Simulation summary

r²SCAN gives the Rh/Rh via interface, fcc (111) on both sides, with 12.4 F atoms/nm² at the interface (layers listed bottom-up, with close-packed rows aligned and the two leads in twin orientation) (remark: an idealized interface) a mean Bader partial charge of F in the interlayer of -0.62 e and a shortest F-Rh contact of 1.98 Å.
r²SCAN predicts that the CsCl-type NiAl(110) / 6.9 F atoms per nm² / CsCl-type NiAl(110) junction (listed from the bottom up, close-packed rows parallel) (remark: an idealized interface; a lower structure may exist) has a mean Bader partial charge of F in the interlayer of -1.00 e, a shortest F-Al contact of 1.82 Å and a shortest F-Ni contact of 2.42 Å.
r²SCAN predicts that the bcc W(110)/F/bcc W(110) junction with 3.5 F atoms per nm² (bottom-to-top order, close-packed directions parallel) (remark: an idealized interface) has a mean Bader partial charge of F in the interlayer of -0.78 e and a shortest F-W contact of 2.13 Å.
r²SCAN predicts that 6.7 F atoms per nm² between two CsCl-type RuSi(110) crystals (bottom-to-top order, close-packed directions parallel) (remark: an idealized interface; a lower structure may exist) has a mean Bader partial charge of F in the interlayer of -0.89 e, a shortest F-Si contact of 1.62 Å and a shortest F-Ru contact of 2.30 Å.